Calculated properties

* Li$_3$Sc$_3$AlGe$_2$ in #189: r2SCAN meta-GGA magnetic moment 0.0 μB per atom
* sulvanite Cu3NbS4 in P-43m: r²SCAN+rVV10 magnetic moment 0.0 μB per atom
* ZrTcSi in P-62m: r2SCAN meta-GGA magnetic moment 0.0 μB per atom
* Li$_2$RhCu in #47: r2SCAN meta-GGA magnetic moment 0.0 μB per atom
* CuI$_7$ in #1: r²SCAN+rVV10 magnetic moment 0.0 μB per atom
* ordered Cs$_{0.5}$Li$_{0.5}$Br in #122: r2SCAN meta-GGA magnetic moment 0.0 μB per atom
* Pt$_2$HfGa in #139: r2SCAN meta-GGA magnetic moment 0.0 μB per atom
* AgP8I in Pm: r2SCAN meta-GGA magnetic moment 0.0 μB per atom
* KIrCdH$_6$ in #216: vdW-DF3-opt2 magnetic moment 0.0 μB per atom
* ordered Sn$_{0.5}$Ge$_{0.5}$Te in #123: r2SCAN meta-GGA magnetic moment 0.0 μB per atom
* BaSi$_4$ in #139: DFT (PBEsol) magnetic moment 0.0 μB per atom
* Bi$_2$O$_2$(TeO$_3$) in #8: r²SCAN+rVV10 magnetic moment 0.0 μB per atom
* TlCrS$_2$ in #160: r2SCAN meta-GGA (remark: the magnetic order is undecided) magnetic moment 0.8 μB per atom; vs expt.: TlCrS2 (phase not stated): saturation moment per atom = 0.497 μB (powder, 3 K)
* tetragonal YSF: optB86b-vdW magnetic moment 0.0 μB per atom
* Rh3SBr7 in P3m1: r²SCAN+rVV10 magnetic moment 0.0 μB per atom
* LuZrF$_7$ in #4: r2SCAN meta-GGA magnetic moment 0.0 μB per atom